Q: What does r2SCAN give for Sc5Al2Bi2 (Cmce)?
A: The imaginary part of the interband dielectric function at 0.5 eV is 29, the imaginary part of the interband dielectric function at 0.75 eV is 39, the imaginary part of the interband dielectric function at 1 eV is 38, the imaginary part of the interband dielectric function at 1.25 eV is 27, the imaginary part of the interband dielectric function at 1.5 eV is 19 and the imaginary part of the interband dielectric function at 2 eV is 12.

Q: What does r2SCAN give for LaAgAu (Immm)?
A: The imaginary part of the interband dielectric function at 3 eV is 4.4 and the imaginary part of the interband dielectric function at 5 eV is 6.3.

Task: estimate the r2SCAN result for Hf3Mg5 (P4/mmm, #123).
Answer: imaginary part of the interband dielectric function at 3 eV 6.8 and imaginary part of the interband dielectric function at 5 eV 3.4

Task: estimate the r2SCAN result for Cu8Pd (I4/mmm, #139).
Answer: imaginary part of the interband dielectric function at 0.5 eV 133, imaginary part of the interband dielectric function at 0.75 eV 39, imaginary part of the interband dielectric function at 1 eV 15, imaginary part of the interband dielectric function at 1.25 eV 8.6, imaginary part of the interband dielectric function at 1.5 eV 11 and imaginary part of the interband dielectric function at 2 eV 11